Calculated properties

Compound; Space group; Theory; Remark; Pugh's ratio B/G; Speed of sound (longitudinal) [km s⁻¹]; Transverse sound velocity [km s⁻¹]; Debye velocity [km s⁻¹]; Debye temp. [K]; Minimum lattice thermal conductivity [W m-1 K-1]
Sr2Au3Ga4Sn; P-4m2; r2SCAN; metallic, and in good metals electrons carry most of the heat; 3.12; 3.41; 1.62; 1.82; 193; 0.47